Computed values

compound, system, method, remark, result
reaction Ni(CH2CHCH2)(Cp)* → Ni(CH2CHCH2)* + (Cp)* on Si-terminated NiSi2(111) precovered with 5.2 CH2CHCH2 per nm², 1.15 nm² cell, harmonic transition-state theory on rev-vdW-DF2, "this method missed its lab check on clean surfaces' barriers; the surface itself rearranges; the layer rearranges into a lower form than its reference; counts from the reactant's rearranged layer; the top may be too high, as its layer is in a higher form than the reactant's; the search may have missed a lower arrangement of the layer; a lower path may have been missed; only an estimate, as no saddle converged; may be too fast, as any rise to the separated fragments isn't counted", log₁₀ of the forward rate constant kf (s⁻¹) at 200 °C -32.4; log₁₀ of the forward rate constant kf (s⁻¹) at 300 °C -24.5; log₁₀ of the forward rate constant kf (s⁻¹) at 400 °C -19.0
m-hafnium oxide, "In-H pair (In_Hf–Hᵢ), charge -1, spin 1/2, about C1 symmetry, nucleus: Hf with 7 O at 2.05 to 2.23 Å, 3.35 Å from the atom with the most spin", HSE06, this charge is never the stable one, site spin magnetisation (Voronoi-cell integration) 0.031 electrons; s-orbital spin population in the atom's PAW sphere 0.001 electrons; d-orbital spin population in the atom's PAW sphere 0.030 electrons